We ran PBEsol on the band of the umbrella of CH3 bonded to O (3 modes per cell) at the reacting site before the step O-Hf(OMe)3* + H2O → O-Hf(OH)(OMe)2* + MeOH (earlier: Hf(OMe)4 monomer binds at O-H and loses OMe as MeOH) on hydroxylated α-cristobalite SiO2(101) (single silanols, 4.9 OH/nm²) (1.6 nm² surface cell) (remark: such values missed their lab check in r2SCAN+rVV10) and found that its intensity-weighted average harmonic wavenumber is 1406 cm^-1.

We ran HSE06 at r²SCAN's lattice on a V_Zn-N_Se pair in zinc selenide (charge -2, C3v symmetry, local vibrational mode: the highest of 2, 2-fold degenerate) and found that its harmonic vibrational frequency (64-site supercell, single k-point) is 563 cm^-1.

When a Bi_Ge-Al_Ge pair in germanium (at the measured lattice, charge 0, C3v symmetry, local vibrational mode: the highest of 2, 2-fold degenerate) is calculated with PBEsol, the harmonic vibrational frequency (64-site supercell, single k-point) is 394 cm^-1.

We ran RPBE at r²SCAN's lattice on a Si_Al-Ga_Al pair in θ-alumina (charge -1, C1 symmetry, local vibrational mode: the only one, mainly a stretch of O-Si) (remark: its lab check passed, but had no case like this) and found that its vibrational frequency in the harmonic approximation is 1028 cm^-1.

We ran RPBE on a H_i-Cl_S pair in 2H-tungsten disulfide [P63/mmc, No. 194] (2H polytype, at the measured lattice, charge -1, Cs symmetry, local vibrational mode: the 2nd highest of 5) and found that its vibrational frequency in the harmonic approximation is 1312 cm^-1.

We ran rev-vdW-DF2 on the band of the O-H stretch of hydrogen-bonded OH bonded to two Hf (the higher in wavenumber of 2 such; one mode per cell) at the reacting site after the step O-H* + Si(nPr)Cl3 → O-Si(nPr)Cl2* + HCl on hydroxylated m-HfO2(-111) with 2.3 terminal and 2.3 bridging OH groups per nm² (1.3 nm² surface cell) (remark: such values missed their lab check in r2SCAN+rVV10; the product may have lower forms) and found that its vibrational frequency in the harmonic approximation is 3224 cm^-1.

We ran rev-vdW-DF2 on the band of the Si-O stretch of OH bonded to Si (3 modes per cell) at the reacting site before the step O-H* + HfCl4 → O-HfCl3* + HCl on (0001) surface of β-Si3N4 bearing 6.0 OH and 6.0 NH per square nanometer (1.5 nm² surface cell) (remark: such values missed their lab check in r2SCAN+rVV10) and found that its intensity-weighted average harmonic wavenumber is 882 cm^-1.

We ran r²SCAN+rVV10 on the band of the antisymmetric C-H stretch of CH3 bonded to Si (the higher in wavenumber of 2 such; 2 modes per cell) at the reacting site after the step SiMe3(NMe2) → SiMe3* + NMe2* on bare Al(111) (1.1 nm² cell) (remark: such values missed their lab check in r2SCAN+rVV10; the product may have lower forms) and found that its intensity-weighted average harmonic wavenumber is 3124 cm^-1, its ν_anh (Morse estimate) is 2997 cm^-1 and its harmonic frequency ω of the deuterated analog (D for H) is 2308 cm^-1.

We ran rev-vdW-DF2 on the band of the symmetric W-F stretch of F bonded to W (one mode per cell) at the reacting site after the step WF5* → WF4* + F* (earlier: WF6 dissociates at its bond to F) on uncovered (0001) face of ruthenium (1.0 nm² surface cell) (remark: such values missed their lab check in r2SCAN+rVV10; the product may have lower forms) and found that its vibrational frequency in the harmonic approximation is 670 cm^-1.

We ran r²SCAN+rVV10 on the band of the scissor of SiH2 bonded to N and O (mixed with the C-C stretch of CH3 bonded to C; one mode per cell) at the reacting site before the step O-SiH2(NEt2)* + H2O → O-SiH2(OH)* + HNEt2 (earlier: SiH2(NEt2)2 binds at O-H and loses NEt2 as HNEt2) on amorphous InGaZnO4 surface with 6.9 OH groups per nm² (1.2 nm² surface cell) (remark: such values missed their lab check in r2SCAN+rVV10; one small patch, and a learned potential made the glass) and found that its vibrational frequency in the harmonic approximation is 924 cm^-1.

When a N_O-C_O pair in beta-gallium oxide (charge +1, at a 3-fold site of O, C1 symmetry, local vibrational mode: the highest of 2, mainly a stretch of N-C) is calculated with PBEsol at r²SCAN's lattice (remark: its lab check passed, but had no case like this), the vibrational frequency in the harmonic approximation is 1464 cm^-1.

We ran RPBE at r²SCAN's lattice on a N_O-Al_Sc pair in bixbyite scandium oxide (charge +4, C1 symmetry, local vibrational mode: the 2nd highest of 6 found about its light atoms, an asymmetric O-N-O stretch) (remark: its lab check passed, but had no case like this) and found that its vibrational frequency in the harmonic approximation is 1025 cm^-1.

We ran PBEsol at r²SCAN's lattice on a B_Si-B_Si pair in 3C-silicon carbide (3C polytype, charge 0, Cs symmetry, local vibrational mode: the 2nd highest of 4, mostly of atoms other than the defect's B and B, in a phonon gap) (remark: its lab check passed, but had no case like this) and found that its vibrational frequency in the harmonic approximation is 711 cm^-1.

We ran r²SCAN+rVV10 on the band of the symmetric C-H stretch of CH2 bonded to C and Ru (mixed with the antisymmetric C-H stretch of CH3 bonded to C; 2 modes per cell) at the reacting site after the step Ru(dmbd)(CO)3 → Ru(dmbd)(CO)2* + CO* (dmbd = 2,3-dimethylbutadiene) on uncovered (110) face of molybdenum (1.1 nm² surface cell) (remark: such values missed their lab check in r2SCAN+rVV10; the product may have lower forms) and found that its intensity-weighted average harmonic wavenumber is 3109 cm^-1, its ν_anh (Morse estimate) is 2982 cm^-1 and its harmonic frequency ω of the deuterated analog (D for H) is 2259 cm^-1.

We ran r2SCAN on a N_O-Mo_In pair in cubic indium oxide (charge +2, C1 symmetry, local vibrational mode: the highest of 4 found about its light atoms, mainly a stretch of Mo-N) (remark: its lab check passed, but had no case like this) and found that its vibrational frequency in the harmonic approximation is 920 cm^-1 and its harmonic LVM frequency (defect nitrogen as ¹⁵N instead of ¹⁴N) is 894 cm^-1.

When the band of the Ge-H stretch of GeH bonded to three Si (2 modes per cell) at the reacting site before the step H* + H* → H2(g) (at two top atoms that face each other across a trough (Ge-H and Ge-H)) on H-covered Si(110) (1.3 nm² cell) is calculated with rev-vdW-DF2, the intensity-weighted average harmonic wavenumber is 1975 cm^-1.

We ran r²SCAN+rVV10 on the band of the rock of CH3 bonded to N (the 3rd highest in wavenumber of 3 such; one mode per cell) at the reacting site after the step SiMe3(NMe2) → SiMe3* + NMe2* on uncovered (111) face of copper (0.9 nm² surface cell) (remark: such values missed their lab check in r2SCAN+rVV10; the product may have lower forms) and found that its vibrational frequency in the harmonic approximation is 1085 cm^-1 and its harmonic frequency ω of the deuterated analog (D for H) is 830 cm^-1.

We ran r2SCAN on a F_i-F_i pair in gallium nitride (charge -2, Cs symmetry, further mode above the host's phonon bands: the 2nd highest of 4, largest on an N with 4 Ga as neighbours) and found that its vibrational frequency in the harmonic approximation is 790 cm^-1.

We ran r²SCAN+rVV10 on the band of the umbrella of CH3 bonded to N (mixed with the antisymmetric deformation of CH3 bonded to N; antisymmetric deformation of CH3 bonded to Si; 2 modes per cell) at the reacting site after the step SiMe3(NMe2) → SiMe3* + NMe2* on clean monoclinic ZrO2(-111) surface (1.3 nm² surface cell) (remark: such values missed their lab check in r2SCAN+rVV10; the product may have lower forms) and found that its intensity-weighted average harmonic wavenumber is 1434 cm^-1 and its harmonic frequency ω of the deuterated analog (D for H) is 1055 cm^-1.

When a H_i-C_As pair in aluminum arsenide (charge 0, C3v symmetry, local vibrational mode: the highest of 9, mainly a stretch of C-H) is calculated with PBEsol at r²SCAN's lattice, the harmonic vibrational frequency (64-site supercell, single k-point) is 2708 cm^-1.

We ran PBEsol on a Ti_Mo-C_S pair in 2H-molybdenum disulfide [P63/mmc, No. 194] (2H polytype, at the measured lattice, charge 0, Cs symmetry, local vibrational mode: the highest of 3) and found that its vibrational frequency in the harmonic approximation is 651 cm^-1.

We ran r2SCAN on an Y_Ca-O_F pair in α-calcium fluoride (charge +1, Cs symmetry, local vibrational mode: the only one) (remark: may lie within the host's longitudinal optical band) and found that its vibrational frequency in the harmonic approximation is 455 cm^-1 and its ω_harm (¹⁶O→¹⁸O at defect O) is 449 cm^-1.

When a N_i-Sc_Al pair in aluminum nitride (charge -3, Cs symmetry, local vibrational mode: the highest of 3, mostly of atoms other than the defect's N) is calculated with PBEsol at r²SCAN's lattice, the harmonic vibrational frequency (72-site supercell, single k-point) is 1045 cm^-1.

We ran PBEsol at r²SCAN's lattice on an O_P-Cd_Ga pair in gallium phosphide (charge 0, C3v symmetry, local vibrational mode: the only one, in a phonon gap) (remark: its lab check passed, but had no case like this) and found that its harmonic vibrational frequency (64-site supercell, single k-point) is 275 cm^-1.